{"formula": "ZnAuNi", "sg": "P4mm, no. 99", "case": "metal: Zn", "xc": "r2SCAN+rVV10", "reduction limit V_red (vs. Zn) [V]": 0.26, "Zn capacity of the first reduction step [mAh/g]": 56, "oxidative decomposition voltage relative to zinc metal [V]": 0.26, "first-step Zn extraction capacity [mAh/g]": 111}